Calculated properties

Al₄Ga₃P₇ in #44, Zn_Al (site 1 of 2), 1 out of 8
functional: DFT (r2SCAN)
substitution energy E_sub: 1.69 eV

Bi₂Li₃Tb (101̄0) in #164, 8.0-Å-thick slab
functional: hybrid DFT (HSE06)
largest atomic spin magnetic moment: 6.081 μB

Al₅CoCu₄ in #12
functional: DFT (LDA)
average DOS within approximately ±0.2 eV of the Fermi level: 0.331 states/eV per atom

GeIn₅, (010) thin film, ≈8 Å thick, In → Sn substitution at the outermost In sites
functional: SG4
remark: doubtful
average DOS within approximately ±0.2 eV of the Fermi level: 0.540 states/eV per atom

GaPtSc₄Zn₂ in #166
functional: r²SCAN+SOC
average DOS within approximately ±0.4 eV of the Fermi level: 0.510 states/eV per atom

La2Pd3Zn4Al in P-4m2
functional: DFT (r2SCAN)
average DOS within approximately ±0.4 eV of the Fermi level: 0.528 states/eV per atom

LiTlSe2 in I-42d, (110) surface, 6.3 Å film
functional: sX-LDA
calculated lowest direct band-gap energy E_dir: 1.777 eV

Au2Al in Pnma, (001) surface, 8.9 Å film
functional: r²SCAN+SOC
remark: doubtful: it includes the strain energy of another functional's geometry
surface energy σ: 1.12 J/m^2

HfO₃Pb in #160, V_O (q = 0), 35-atom supercell, referenced to the pure elements
functional: MACE-MPA-0+D3(BJ) (machine-learned potential)
defect formation enthalpy ΔHf: 5.29 eV

Au₂C₃Se₃ in #2
functional: PET-OMAD-S (machine-learned potential)
Debye temperature (elastic): 156.5 K

AgF₂H in #166
functional: DFT (PBEsol)
E_f: -1.27 eV atom⁻¹

N₈Ti₅Zr₃ in #22
functional: r²SCAN+rVV10
average DOS within approximately ±0.4 eV of the Fermi level: 0.417 states/eV per atom